Simulation summary

[DFT (PBEsol)] Zn₂PBr, ultrathin sheet (remark: doubtful): electron affinity = 4.0 eV
[PBE+SOC] molybdenum(IV) sulfide (MoS₂), ultrathin sheet, uniaxially strained by -1% along a shortest lattice vector: electron affinity = 4.3 eV